Calculated properties

## GaIn3O8Sr2 (space group R-3m, no. 166)
r2SCAN+D3(BJ)-ATM results
static relative permittivity: 10.2